Simulation summary

Ge(100)-(2×1):H with one H bonded to each Ge of every dimer, band of the antisymmetric C-H stretch of CH3 bonded to Si (6 modes per cell) at the reacting site after the step Ge-H* + SiMe3(NMe2) → Ge-SiMe3* + HNMe2, 1.3 nm² surface cell; PBEsol (remark: not checked against measurements; the product may have lower forms; rough, from few k-points); infrared intensity per cell, sum of the two in-plane polarizations: 17 km/mol
reaction Ir(CH2CHCHCH2)Cp(g) + 25/2 H2(g) → Ir(s) + 9 CH4(g); rev-vdW-DF2 (remark: this method missed its lab check, putting depositions too far uphill); E_elec(products) − E_elec(reactants): -11.40 eV; free energy change of the reaction at 200 °C, 1 bar of each gas: -7.41 eV; free energy change of the reaction at 300 °C, 1 bar of each gas: -6.97 eV; free energy change of the reaction at 400 °C, 1 bar of each gas: -6.49 eV
Si–N bond-breaking reaction between HF and Si(NHSiH₃)(NH₂)₂-NHSiH₃ (silicon nitride in the cluster approximation) under aqueous conditions, 3 extra explicit H2O, [etchant] = 1 M, associative pathway; PBE0-D3(BJ)/SMD//B3LYP-D4 (remark: this method missed its lab check; in ωB97M-V/SMD it lies below a neighboring minimum, so is no barrier from that side); ΔG‡ of TS2 (2 H transfers) measured from the separated reactants at 25 °C: 12.0 kJ mol⁻¹; Gibbs free energy change at 25 °C from the isolated reactants to the third transition state (transfer of hydrogen): 16.5 kJ mol⁻¹; G_rel of the 4th TS (Si–N bond-breaking step, 25 °C, separated reactants as reference): -4.3 kJ mol⁻¹
gas-phase dissociative ionization e⁻ + TeMe(SMe) → Te(SMe)⁺ + CH3 + 2 e⁻; ωB97M-V//ωB97X-D3(BJ) (remark: not checked against measurements; a ground state's spin is unsure); 0 K thermochemical threshold energy: 10.36 eV